We ran r2SCAN on ZnTe6O13 [R-3] and found that its elastic shear modulus is 30.3 GPa, its tensile modulus is 75.2 GPa, its transverse contraction ratio is 0.24, its mass per unit volume is 6.00 g/cm3, its B is 48.2 GPa and its A^U is 1.2.

We ran r2SCAN on Mg3HfZn4 [I4/mmm, No. 139] and found that its elastic shear modulus is 37.1 GPa, its tensile modulus is 94.6 GPa, its transverse contraction ratio is 0.27, its mass per unit volume is 6.15 g/cm3, its B is 69.5 GPa and its A^U is 2.8.

We ran r2SCAN+rVV10 on C2H6N6O2 [Cc, No. 9] and found that its elastic shear modulus is 9.2 GPa, its tensile modulus is 24.5 GPa, its transverse contraction ratio is 0.33, its mass per unit volume is 1.75 g/cm3, its B is 19.9 GPa and its A^U is 5.8.

We ran r2SCAN on Sr2Ag2In [C2/c, No. 15] and found that its elastic shear modulus is 16.4 GPa, its tensile modulus is 43.4 GPa, its transverse contraction ratio is 0.32, its mass per unit volume is 5.93 g/cm3, its B is 39.8 GPa and its A^U is 0.23.

We ran r2SCAN on ErCoSi [Pnma, No. 62] and found that its elastic shear modulus is 67.6 GPa, its tensile modulus is 168 GPa, its transverse contraction ratio is 0.24, its mass per unit volume is 8.69 g/cm3, its B is 106 GPa and its A^U is 0.89.

When Sc2GeN [R-3m, No. 166] is calculated with r2SCAN, the elastic shear modulus is 81.6 GPa, the tensile modulus is 202 GPa, the transverse contraction ratio is 0.24, the mass per unit volume is 4.78 g/cm3, the B is 130 GPa and the A^U is 0.33.

When Ba3Ta2O7 [I4/mmm, No. 139] is calculated with r2SCAN, the elastic shear modulus is 70.8 GPa, the tensile modulus is 183 GPa, the transverse contraction ratio is 0.29, the mass per unit volume is 8.15 g/cm3, the B is 147 GPa and the A^U is 0.53.

When AgSbS [Pnma, No. 62] is calculated with r2SCAN+rVV10, the elastic shear modulus is 10.0 GPa, the tensile modulus is 28.2 GPa, the transverse contraction ratio is 0.41, the mass per unit volume is 5.45 g/cm3, the B is 49.7 GPa and the A^U is 3.4.

When IrPtSi [F-43m] is calculated with r2SCAN, the elastic shear modulus is 101 GPa, the tensile modulus is 267 GPa, the transverse contraction ratio is 0.33, the mass per unit volume is 15.4 g/cm3, the B is 260 GPa and the A^U is 1.2.

We ran r2SCAN on LuMoO4Br [P-1, No. 2] and found that its elastic shear modulus is 28.5 GPa, its tensile modulus is 74.2 GPa, its transverse contraction ratio is 0.30, its mass per unit volume is 5.72 g/cm3, its B is 61.8 GPa and its A^U is 1.1.

We ran r2SCAN+rVV10 on BaIn2Te2Se2 [Cccm, No. 66] and found that its elastic shear modulus is 15.8 GPa, its tensile modulus is 39.7 GPa, its transverse contraction ratio is 0.26, its mass per unit volume is 5.33 g/cm3, its B is 26.6 GPa and its A^U is 0.32.

We ran r2SCAN on ScZrSeS [R3m, No. 160] and found that its elastic shear modulus is 57.1 GPa, its tensile modulus is 147 GPa, its transverse contraction ratio is 0.29, its mass per unit volume is 5.42 g/cm3, its B is 114 GPa and its A^U is 0.75.

We ran r2SCAN on Nb4GaC2N [P-6m2, No. 187] and found that its elastic shear modulus is 130 GPa, its tensile modulus is 327 GPa, its transverse contraction ratio is 0.25, its mass per unit volume is 7.71 g/cm3, its B is 221 GPa and its A^U is 0.11.

When Ni3Si4 [C2/m, No. 12] is calculated with r2SCAN, the elastic shear modulus is 82.1 GPa, the tensile modulus is 213 GPa, the transverse contraction ratio is 0.30, the mass per unit volume is 5.48 g/cm3, the B is 171 GPa and the A^U is 0.36.

When C10H8O8Zn [C2/c, No. 15] is calculated with r2SCAN+rVV10, the elastic shear modulus is 13.5 GPa, the tensile modulus is 33.9 GPa, the transverse contraction ratio is 0.25, the mass per unit volume is 2.09 g/cm3, the B is 22.1 GPa and the A^U is 2.0.

When Ta3CuAl2C [Fd-3m, No. 227] is calculated with r2SCAN, the elastic shear modulus is 142 GPa, the tensile modulus is 347 GPa, the transverse contraction ratio is 0.22, the mass per unit volume is 11.3 g/cm3, the B is 207 GPa and the A^U is 0.06.

When NbVGe4 [C2/m, No. 12] is calculated with r2SCAN, the elastic shear modulus is 117 GPa, the tensile modulus is 278 GPa, the transverse contraction ratio is 0.19, the mass per unit volume is 7.80 g/cm3, the B is 147 GPa and the A^U is 0.82.

When C14H18Cl2N2O2 [P-1, No. 2] is calculated with r2SCAN+rVV10, the elastic shear modulus is 8.2 GPa, the tensile modulus is 21.2 GPa, the transverse contraction ratio is 0.29, the mass per unit volume is 1.52 g/cm3, the B is 14.3 GPa and the A^U is 4.6.

When YbTaO4 [C2/c, No. 15] is calculated with r2SCAN, the elastic shear modulus is 78.7 GPa, the tensile modulus is 204 GPa, the transverse contraction ratio is 0.30, the mass per unit volume is 9.74 g/cm3, the B is 166 GPa and the A^U is 0.38.

We ran r2SCAN+rVV10 on β-HfNI and found that its elastic shear modulus is 28.1 GPa, its tensile modulus is 71.9 GPa, its transverse contraction ratio is 0.28, its mass per unit volume is 8.58 g/cm3, its B is 42.6 GPa and its A^U is 4.8.

We ran r2SCAN on YMnRuGe2 [I-4m2, No. 119] and found that its elastic shear modulus is 68.7 GPa, its tensile modulus is 174 GPa, its transverse contraction ratio is 0.27, its mass per unit volume is 7.45 g/cm3, its B is 126 GPa and its A^U is 0.15.

When C4H13N3NiO6V2 [P-1] is calculated with r2SCAN+rVV10, the elastic shear modulus is 10.2 GPa, the tensile modulus is 25.9 GPa, the transverse contraction ratio is 0.27, the mass per unit volume is 2.20 g/cm3, the B is 17.8 GPa and the A^U is 1.6.

When Pr(SO4)(OH) [P21/c, No. 14] is calculated with r2SCAN, the elastic shear modulus is 35.5 GPa, the tensile modulus is 93.6 GPa, the transverse contraction ratio is 0.32, the mass per unit volume is 4.49 g/cm3, the B is 85.5 GPa and the A^U is 1.7.

We ran r2SCAN on ScIrZn4 [F-43m, No. 216] and found that its elastic shear modulus is 92.4 GPa, its tensile modulus is 229 GPa, its transverse contraction ratio is 0.24, its mass per unit volume is 9.72 g/cm3, its B is 148 GPa and its A^U is 0.01.

We ran r2SCAN on BaSc(BO3)2 [R-3] and found that its elastic shear modulus is 28.8 GPa, its tensile modulus is 77.5 GPa, its transverse contraction ratio is 0.35, its mass per unit volume is 3.80 g/cm3, its B is 75.9 GPa and its A^U is 3.6.

When TiAgZn [P4/nmm, No. 129] is calculated with r2SCAN, the elastic shear modulus is 39.3 GPa, the tensile modulus is 105 GPa, the transverse contraction ratio is 0.34, the mass per unit volume is 7.58 g/cm3, the B is 109 GPa and the A^U is 3.3.

When CaMn2O4 marokite is calculated with r2SCAN+U, the elastic shear modulus is 79.1 GPa, the tensile modulus is 196 GPa, the transverse contraction ratio is 0.24, the mass per unit volume is 4.64 g/cm3, the B is 123 GPa and the A^U is 0.25. Measurements on CaMn2O4 (Pbcm) find a density of 4.63 g/cm³ (marokite, single crystal, X-ray density).

When Ge5TeSe4 [C2/m, No. 12] is calculated with r2SCAN, the elastic shear modulus is 44.1 GPa, the tensile modulus is 103 GPa, the transverse contraction ratio is 0.17, the mass per unit volume is 5.78 g/cm3, the B is 52.2 GPa and the A^U is 0.93.

We ran r2SCAN on Y3Ag2Ga4 [C2/m, No. 12] and found that its elastic shear modulus is 50.1 GPa, its tensile modulus is 125 GPa, its transverse contraction ratio is 0.24, its mass per unit volume is 6.75 g/cm3, its B is 79.3 GPa and its A^U is 0.26.

We ran r2SCAN on Y4PdGa3 [Pmm2, No. 25] and found that its elastic shear modulus is 26.8 GPa, its tensile modulus is 71.6 GPa, its transverse contraction ratio is 0.34, its mass per unit volume is 5.92 g/cm3, its B is 72.8 GPa and its A^U is 3.0.

When Mg3Ga5 [Cmcm, No. 63] is calculated with r2SCAN, the elastic shear modulus is 24.4 GPa, the tensile modulus is 63.9 GPa, the transverse contraction ratio is 0.31, the mass per unit volume is 4.60 g/cm3, the B is 54.2 GPa and the A^U is 0.38.

We ran r2SCAN on NiZn2 [Cmcm] and found that its elastic shear modulus is 54.0 GPa, its tensile modulus is 144 GPa, its transverse contraction ratio is 0.33, its mass per unit volume is 8.56 g/cm3, its B is 144 GPa and its A^U is 3.8.